DFT results

Be2Ta6Sc2C9 in R-3m, no. 166, element: Be, temperature: 1600, vacancies: 2; PET-MAD, by classical dynamics; Ea for Be diffusion (2% Be-site vacancies, uMLIP-MD): 0.63 eV